Q: What does DFT (LDA) give for layered hexagonal (held flat) AlN with Ca on 16.7% of the cation sites and Ti on 16.7% of the cation sites (clamped to the wurtzite phase's (0001) plane at +1% biaxial strain, one quasi-random Al32Ca8Ti8N48 cell) (remark: not checked against measurements)?
A: The ΔE relative to the wurtzite film is 222.0 meV per formula unit.